r2SCAN50 predicts that Na<sub>2</sub>Li<sub>3</sub>SbO<sub>5</sub> in Cm, No. 8 has a theoretical band gap of 7.41 eV.
DFT-LDA predicts that Pb-site Sb (SbPb) (site 1 of 2) in MgPb<sub>4</sub>S<sub>5</sub> in C2/m, No. 12 (substituted fraction x = 1/12) (remark: doubtful: it includes the strain energy of another functional's geometry) has a substitution energy of 1.48 eV.
GGA-PBEsol predicts that CdInPS(11-20) surface in R3m, No. 160 (film 4.1 angstroms in thickness) has an ionization energy of 5.69 eV.
r²SCAN gives N-site C (CN) in Zr<sub>4</sub>BN<sub>2</sub> in Cmcm, No. 63 (substituted fraction x = 1/12) a density of states within about 0.4 eV of the Fermi level of 0.412 states/eV per atom.
MACE-MPA-0 (machine-learned potential) predicts that Cs<sub>2</sub>MgSnS<sub>4</sub> in I-42m, No. 121 has a volume of 31.7 Å³ per atom.
MS1 predicts that a neutral Te monovacancy (VTe) in KScSeTe in R3m, No. 160 (relative to the pure elements, supercell of 28 atoms) (remark: doubtful: it includes the strain energy of another functional's geometry) has a formation energy of 3.59 eV.
revTPSS predicts that a substitutional Be impurity (BeCr) (12-fold site) in chromium in Pm-3n, No. 223 (substituted fraction x = 1/32) has a density of states within about 0.4 eV of the Fermi level of 0.828 states/eV per atom.
DD-RSH-CAM predicts that Ca<sub>9</sub>TeSe<sub>2</sub>C<sub>9</sub> in P-62m, No. 189 has a theoretical band gap of 2.20 eV.
BEEF-vdW predicts that C-site B (BC) (site 7 of 8) in W<sub>3</sub>Si<sub>5</sub>C<sub>8</sub> in Pm, No. 6 (substituted fraction x = 1/16) has a density of states within about 0.4 eV of the Fermi level of 0.389 states/eV per atom.
HSE gives Ni<sub>5</sub>Al<sub>3</sub>(100) surface in Pbam, No. 55 (film 4.9 angstroms in thickness) a theoretical band gap of 0.00 eV.
r2SCAN+rVV10 predicts that Sc-site Ti (TiSc) in ScCu<sub>3</sub>Ga<sub>2</sub> in P6<sub>3</sub>/mmc, No. 194 (substituted fraction x = 1/6) has a density of states within about 0.4 eV of the Fermi level of 0.357 states/eV per atom.
SevenNet-l3i5 (machine-learned potential) predicts that Bi substituting for Y in YB6 in Pm-3m (1 in 8) has a substitution energy of 5.15 eV.
r²SCAN predicts that the (001) surface of NiV2S4 in C2/m (10.4 Å film) has a theoretical band gap of 0.00 eV.
MS1 gives Pd-site Au (AuPd) in BaPd<sub>2</sub>Cu<sub>3</sub> in P6/mmm, No. 191 (substituted fraction x = 1/12) (remark: doubtful: it includes the strain energy of another functional's geometry) a substitution energy of -0.22 eV.
GGA-PBEsol gives a neutral Hf antisite on the Sc site (HfSc) in ScHfZr<sub>6</sub> in Amm2, No. 38 (relative to the pure elements, supercell of 32 atoms) a formation energy of 0.08 eV.
AM05 gives Si-site P (PSi) (site 8 of 8) in Si<sub>4</sub>CGe<sub>3</sub> in Pmm2, No. 25 (12.5% P substitution) a density of states within about 0.4 eV of the Fermi level of 0.122 states/eV per atom.
HSE06+D3(BJ) predicts that a neutral V vacancy in Hf2VS4Se2 in P-3m1 (36-atom cell, from the pure elements) (remark: doubtful: it includes the strain energy of another functional's geometry) has a formation energy of 5.03 eV.
HSE gives CaZnAsH(11-20) surface in R-3m, No. 166 (film 10.2 angstroms in thickness) a distance between the film's outermost nuclei of 8.607 Å and a shortest distance between two atoms of 1.669 Å.
r²SCAN predicts that the (100) surface of LaRhSn3 in I4mm (4.7 Å film) has a mean distance to the nearest neighbour of 2.760 Å, a distance between the film's outermost nuclei of 3.647 Å and a shortest distance between two atoms of 2.620 Å.
WC predicts that LiCdHgGaTe<sub>4</sub> in I-4, No. 82 (remark: doubtful: it includes the strain energy of another functional's geometry) has a formation energy of -0.40 eV per atom.
PET-OMat-S (machine-learned potential) predicts that P-site Ge (GeP) (site 4 of 5) in In<sub>4</sub>Al<sub>2</sub>NP<sub>5</sub> in Pm, No. 6 (substituted fraction x = 1/10) has a substitution energy of 1.59 eV.
MS2 gives a neutral Ga antisite on the Rh site (GaRh) in Sc<sub>3</sub>Rh<sub>2</sub>PdGa<sub>3</sub> in P31m, No. 157 (relative to the pure elements, supercell of 27 atoms) (remark: doubtful: it includes the strain energy of another functional's geometry) a formation energy of 0.41 eV.
BEEF-vdW predicts that Li<sub>2</sub>PbSnS<sub>2</sub>Se<sub>2</sub> in C2, No. 5 has a theoretical widest gap near the Fermi level of 1.928 eV and a theoretical gap between filled and empty levels of 1.928 eV.
HSE predicts that Mg-site Zn (ZnMg) (4-fold site) in magnesium germanide in P31m, No. 157 (substituted fraction x = 1/18) has a substitution energy of 0.35 eV.
r2SCAN+D3(BJ) predicts that RbVOI<sub>4</sub> in C2/m, No. 12 has a density of states within about 0.4 eV of the Fermi level of 0.376 states/eV per atom, a spin polarisation near the Fermi level of 5.67 % and a largest spin moment on one atom of 1.315 μB.
HSE06+D3 predicts that La<sub>2</sub>SnI<sub>2</sub> in P-3m1, No. 164 has a theoretical smallest direct gap of 0.707 eV.
rigid-ion Morse (force field) predicts that the (101) surface of alpha-cristobalite SiO2 in P41212 (4.1 Å film) has a surface energy of 1.27 J/m². When SiO2 (phase not stated) is measured, the mean surface energy is 0.307 J/m² (silica).
HSE12 predicts that Ta<sub>2</sub>WAu in Ama2, No. 40 has a density of states within about 0.4 eV of the Fermi level of 0.741 states/eV per atom.
r²SCAN predicts that La<sub>3</sub>Au<sub>3</sub>Al<sub>4</sub>Ga<sub>2</sub> in Cm, No. 8 has a density of states within about 0.4 eV of the Fermi level of 0.477 states/eV per atom and an energy of mixing from LaAuGa2 and LaAuAl2 in the R-3m structure of -0.027 meV/atom.
optB86b-vdW predicts that the (101) surface of Co2ZnAl3 in P4/mmm (10.9 Å film) has a density of states within about 0.2 eV of the Fermi level of 0.579 states/eV per atom, a spin polarisation near the Fermi level of -0.43 % and a largest spin moment on one atom of 0.459 μB.
PET-OMat-S (machine-learned potential) gives Ca<sub>2</sub>N<sub>2</sub>I in C2/c, No. 15 a lowest optical phonon at the zone centre (negative if imaginary) of 64.98 cm⁻¹.
PET-MAD-S 1.6 (machine-learned potential) predicts that Mg<sub>2</sub>Pd<sub>3</sub>Sb(11-20) surface in P-3m1, No. 164 (film 6.8 angstroms in thickness) has a surface energy of 0.91 J/m².